Relaxed structures from a DFT study of P on Al's site in Al2SbAs (P-4m2)

They can include metastable forms and reference structures, such as a clean host or a free molecule. Learned potentials proposed many of the starting structures, and made any amorphous part.

A periodic cell (Al23As12PSb12, charge -1, net moment 1 μB), relaxed in HSE06:
48
Lattice="-4.1789 -8.3578 -5.9181 4.1789 -8.3578 5.9181 -8.3578 4.1789 5.9181" pbc="T T T"
Sb -4.17 -8.323 -5.852
As -6.48 -6.295 -3.048
Al -6.304 -8.346 -1.67
Al -6.305 -4.236 -1.678
Al -2.079 -12.57 -1.572
Al -2.05 -8.331 -1.643
Al -2.055 -4.227 -1.644
Sb -4.187 -8.348 -0.079
Sb -4.186 -4.216 -0.082
Sb -8.328 -4.189 -0.005
Sb 0.013 -12.592 0.065
Al -4.203 -10.439 1.531
Al -4.117 -2.123 1.531
Al -0.02 -10.469 1.623
Al -8.341 -6.28 1.593
Al -4.188 -6.282 1.551
Al -0.001 -6.278 1.572
Al -8.184 -2.1 1.582
Al 0.05 -2.089 1.623
P -0.005 -14.648 1.701
As -6.273 -10.453 2.942
As -2.136 -10.466 2.928
As -2.096 -6.278 2.922
As -10.223 -2.101 2.902
As -2.062 -2.106 2.926
As 2.052 -10.44 2.993
As -10.406 -6.291 2.988
As -6.257 -6.298 2.968
As 2.087 -6.274 2.962
As -6.138 -2.107 2.961
Al -6.267 -12.514 4.346
Al -6.262 -8.394 4.342
Al -2.101 -8.368 4.274
Al 2.084 -8.333 4.35
Al -6.256 -4.195 4.319
Al -2.095 -4.19 4.282
Al -6.264 -0.016 4.323
Sb -4.156 -8.366 5.914
Sb -0.037 -8.36 5.9
Sb -8.352 -4.208 5.919
Sb -4.17 -4.195 5.916
Sb -0.027 -4.2 5.899
Sb -8.353 0.004 5.921
Sb -4.168 -0.006 5.913
Al -4.257 -6.278 7.516
Al -0.191 -6.278 7.503
Al -4.191 -2.096 7.502
As -2.216 -6.263 8.915

A periodic cell (Al23As12PSb12, charge -2), relaxed in HSE06 with forces of up to 0.17 eV/Å left:
48
Lattice="-4.1789 -8.3578 -5.9181 4.1789 -8.3578 5.9181 -8.3578 4.1789 5.9181" pbc="T T T"
Sb -4.17 -8.344 -5.823
P -4.103 -6.959 -3.682
As -6.52 -6.291 -2.999
Al -6.215 -8.319 -1.684
Al -2.187 -8.307 -1.724
Al -6.309 -4.226 -1.684
Al -2.042 -4.179 -1.654
Al -1.953 -12.512 -1.502
Sb -4.179 -4.205 -0.088
Sb -4.172 -12.525 -0.016
Sb -8.301 -8.369 -0.006
Sb -0.079 -8.41 -0.038
Sb -4.186 -8.341 0.006
Sb -8.326 -4.171 0.006
Sb 0.009 -12.832 0.194
Al -0.017 -10.556 1.491
Al -4.099 -2.107 1.534
Al -4.212 -10.437 1.594
Al -8.34 -6.279 1.595
Al -4.18 -6.251 1.583
Al 0.01 -6.324 1.561
Al -8.169 -2.055 1.558
Al 0.059 -2.108 1.608
As -2.1 -10.455 2.92
As -2.079 -6.257 2.942
As -2.044 -2.104 2.934
As -6.296 -10.399 2.981
As 2.019 -10.395 2.985
As -10.414 -6.295 2.975
As -6.255 -6.252 2.977
As 2.077 -6.224 2.99
As -10.135 -2.067 2.955
As -6.125 -2.074 2.955
Al -2.114 -8.363 4.279
Al -6.301 -4.159 4.334
Al -2.089 -4.169 4.316
Al -6.241 0.013 4.341
Al -6.282 -12.466 4.369
Al -6.407 -8.318 4.405
Al 2.089 -8.287 4.363
Sb -4.197 -8.327 5.888
Sb -0.044 -8.33 5.912
Sb -4.191 -4.172 5.923
Sb -8.348 -0.029 5.927
Al -4.276 -6.26 7.528
Al -0.188 -6.239 7.522
Al -4.207 -2.077 7.528
As -2.228 -6.227 8.927

A periodic cell (Al23As12PSb12, charge +2), relaxed in DD-RSH-CAM:
48
Lattice="-4.1789 -8.3578 -5.9181 4.1789 -8.3578 5.9181 -8.3578 4.1789 5.9181" pbc="T T T"
Sb -4.171 -8.335 -5.872
As -6.169 -6.271 -2.987
As -2.166 -6.273 -2.997
Al -2.13 -12.593 -1.599
Al -6.212 -8.415 -1.599
Al -2.14 -8.418 -1.607
Al -6.198 -4.134 -1.596
Al -2.139 -4.127 -1.592
Sb -4.188 -12.521 0.005
Sb -4.172 -8.362 0.028
Sb -8.327 -4.221 -0.031
Sb -4.176 -4.186 0.048
Sb 0.003 -12.56 0.057
Al -8.35 -2.102 1.517
P 0.005 -14.629 1.564
Al -4.168 -10.448 1.604
Al -8.346 -6.297 1.579
Al -4.189 -6.285 1.628
Al -0.024 -6.269 1.568
Al -4.207 -2.085 1.609
Al -0.015 -2.13 1.648
Al -0.002 -10.403 1.655
As -6.273 -10.441 2.941
As -2.089 -10.425 2.977
As -10.426 -6.318 2.96
As -6.295 -6.293 2.982
As -2.086 -6.273 2.959
As -6.313 -2.094 2.961
As -2.107 -2.116 2.963
Al -6.227 -12.494 4.307
Al -6.229 -8.393 4.321
Al -2.086 -8.336 4.332
Al 2.048 -8.291 4.322
Al -6.273 -4.187 4.31
Al -2.1 -4.2 4.323
Al -6.272 0.002 4.3
Sb -0.007 -8.357 5.942
Sb -4.172 -8.335 5.931
Sb -8.376 -4.187 5.878
Sb -4.189 -4.179 5.904
Sb -8.367 0.01 5.878
Sb -4.165 0.014 5.863
Al -4.165 -6.242 7.511
Al -0.003 -6.249 7.481
Al -4.164 -2.079 7.462
As -6.261 -2.082 8.83
As -6.244 -6.222 8.9
As -2.084 -6.247 8.898

A periodic cell (Al23As12PSb12, charge +1, net moment 1 μB), relaxed in DD-RSH-CAM:
48
Lattice="-4.1789 -8.3578 -5.9181 4.1789 -8.3578 5.9181 -8.3578 4.1789 5.9181" pbc="T T T"
Sb -4.171 -8.32 -5.887
As -6.322 -6.275 -2.979
Al -2.112 -12.58 -1.587
Al -6.258 -8.379 -1.606
Al -2.102 -8.374 -1.604
Al -6.25 -4.171 -1.609
Al -2.105 -4.165 -1.599
Sb 0.015 -12.572 0.03
Sb -4.18 -8.351 -0.008
Sb -8.339 -4.197 -0.011
Sb -4.183 -4.191 0.003
P 0.002 -14.624 1.594
Al -4.177 -10.441 1.571
Al -0.01 -10.447 1.636
Al -8.347 -6.28 1.586
Al -4.19 -6.277 1.597
Al -0.02 -6.27 1.566
Al -8.29 -2.092 1.552
Al -4.165 -2.097 1.58
Al 0.011 -2.091 1.635
As -6.27 -10.444 2.934
As -10.382 -2.091 2.938
As -2.106 -10.44 2.963
As 2.087 -10.419 2.984
As -10.421 -6.294 2.978
As -6.279 -6.284 2.98
As -2.091 -6.272 2.95
As -6.239 -2.094 2.964
As -2.086 -2.105 2.958
Al -6.245 -12.496 4.321
Al -6.235 -8.391 4.322
Al -2.09 -8.348 4.32
Al 2.059 -8.305 4.332
Al -6.261 -4.184 4.322
Al -2.091 -4.191 4.319
Al -6.269 -0.001 4.318
Sb -0.016 -8.355 5.929
Sb -4.167 -8.345 5.925
Sb -8.36 -4.202 5.9
Sb -4.177 -4.184 5.913
Sb -0.011 -4.179 5.92
Sb -8.359 0.019 5.903
Sb -4.175 0.014 5.896
Al -4.202 -6.255 7.51
Al -0.072 -6.261 7.498
Al -4.176 -2.084 7.474
As -6.267 -2.084 8.844
As -2.137 -6.252 8.909

A periodic cell (Al23As12PSb12), relaxed in DD-RSH-CAM:
48
Lattice="-4.1789 -8.3578 -5.9181 4.1789 -8.3578 5.9181 -8.3578 4.1789 5.9181" pbc="T T T"
As -6.476 -6.294 -3.042
Al -6.307 -8.349 -1.66
Al -6.307 -4.232 -1.664
Al -2.099 -12.581 -1.58
Al -2.045 -8.334 -1.624
Al -2.05 -4.222 -1.624
Sb -4.188 -8.346 -0.078
Sb -4.187 -4.217 -0.074
Sb 0.005 -16.643 0.044
Sb 0.011 -12.627 0.04
Sb -8.35 -8.359 -0.004
Sb -8.333 -4.187 0.001
Al -4.197 -10.438 1.525
Al -4.119 -2.124 1.533
Al -0.02 -10.49 1.63
Al -8.342 -6.278 1.593
Al -4.197 -6.284 1.555
Al -0.005 -6.284 1.577
Al -8.193 -2.096 1.583
Al 0.051 -2.072 1.628
P -0.009 -14.635 1.672
As -6.268 -10.454 2.929
As -2.136 -10.469 2.93
As -2.103 -6.281 2.922
As -10.226 -2.098 2.921
As -2.061 -2.104 2.929
As 2.054 -10.447 2.996
As -10.405 -6.285 2.994
As -6.263 -6.298 2.974
As -6.143 -2.107 2.959
Al -6.256 -12.501 4.334
Al -6.243 -8.407 4.328
Al -2.104 -8.37 4.279
Al 2.066 -8.325 4.344
Al -6.248 -4.194 4.314
Al -2.099 -4.192 4.284
Al -6.261 -0.015 4.318
Sb -4.156 -8.364 5.92
Sb -0.041 -8.362 5.905
Sb -8.341 -4.223 5.92
Sb -4.169 -4.199 5.915
Sb -0.032 -4.199 5.9
Sb -8.343 0.011 5.926
Al -4.253 -6.276 7.517
Al -0.185 -6.278 7.499
Al -4.184 -2.099 7.488
As -2.21 -6.26 8.92
As -6.264 -2.097 8.866

A periodic cell (Al23As12PSb12, charge -1, net moment 1 μB), relaxed in DD-RSH-CAM:
48
Lattice="-4.1789 -8.3578 -5.9181 4.1789 -8.3578 5.9181 -8.3578 4.1789 5.9181" pbc="T T T"
Sb -4.166 -8.324 -5.856
As -6.468 -6.298 -3.048
Al -6.307 -8.35 -1.667
Al -6.306 -4.237 -1.676
Al -2.077 -12.572 -1.57
Al -2.055 -8.33 -1.638
Al -2.062 -4.225 -1.637
Sb -4.192 -8.348 -0.081
Sb -4.194 -4.219 -0.079
Sb -8.349 -8.361 -0.004
Sb -8.328 -4.187 -0.002
Sb 0.023 -12.591 0.058
Al -4.2 -10.438 1.527
Al -4.115 -2.123 1.524
Al -0.02 -10.473 1.624
Al -8.341 -6.278 1.592
Al -4.191 -6.285 1.551
Al -0.004 -6.279 1.568
Al -8.182 -2.098 1.581
Al 0.052 -2.09 1.622
P -0.002 -14.641 1.689
As -6.272 -10.454 2.937
As -2.136 -10.467 2.932
As -2.097 -6.278 2.922
As -10.23 -2.099 2.905
As -2.061 -2.107 2.927
As 2.052 -10.44 2.995
As -10.405 -6.29 2.992
As -6.259 -6.297 2.971
As 2.085 -6.275 2.961
As -6.133 -2.109 2.963
Al -6.263 -12.512 4.346
Al -6.256 -8.397 4.339
Al -2.103 -8.367 4.276
Al -6.255 -4.195 4.325
Al -2.094 -4.191 4.284
Al -6.263 -0.017 4.326
Al 2.083 -8.333 4.353
Sb -4.157 -8.365 5.916
Sb -0.04 -8.356 5.902
Sb -8.355 -4.212 5.917
Sb -4.166 -4.194 5.915
Sb -0.026 -4.201 5.9
Sb -8.354 0.005 5.918
Al -4.259 -6.277 7.51
Al -0.19 -6.276 7.504
Al -4.192 -2.095 7.497
As -2.219 -6.263 8.919

A periodic cell (Al23As12PSb12, charge -2), relaxed in DD-RSH-CAM with forces of up to 0.15 eV/Å left:
48
Lattice="-4.1789 -8.3578 -5.9181 4.1789 -8.3578 5.9181 -8.3578 4.1789 5.9181" pbc="T T T"
Sb -4.171 -8.341 -5.822
P -4.104 -6.956 -3.684
As -6.514 -6.289 -3.003
Al -6.212 -8.319 -1.687
Al -2.19 -8.306 -1.726
Al -6.307 -4.224 -1.687
Al -2.044 -4.177 -1.657
Al -1.949 -12.514 -1.499
Sb -4.18 -4.206 -0.087
Sb -4.17 -12.524 -0.017
Sb -8.297 -8.369 -0.009
Sb -0.083 -8.412 -0.04
Sb -4.186 -8.34 0.008
Sb -8.324 -4.173 0.005
Sb 0.01 -12.846 0.206
Al -0.017 -10.559 1.491
Al -4.097 -2.108 1.535
Al -4.213 -10.438 1.595
Al -8.34 -6.28 1.597
Al -4.18 -6.251 1.586
Al 0.01 -6.325 1.56
Al -8.169 -2.055 1.557
Al 0.06 -2.108 1.608
As -2.099 -10.454 2.919
As -2.078 -6.257 2.942
As -2.042 -2.104 2.934
As -6.297 -10.397 2.981
As 2.018 -10.393 2.985
As -10.414 -6.297 2.978
As -6.256 -6.254 2.98
As 2.077 -6.222 2.99
As -10.141 -2.065 2.951
As -6.125 -2.074 2.955
Al -2.115 -8.362 4.277
Al -6.302 -4.159 4.333
Al -2.089 -4.17 4.315
Al -6.241 0.013 4.34
Al -6.281 -12.465 4.368
Al -6.411 -8.319 4.408
Al 2.088 -8.285 4.362
Sb -4.199 -8.327 5.887
Sb -0.045 -8.33 5.912
Sb -4.191 -4.173 5.923
Sb -8.35 -0.029 5.926
Al -4.276 -6.261 7.53
Al -0.187 -6.238 7.521
Al -4.208 -2.076 7.527
As -2.227 -6.226 8.928
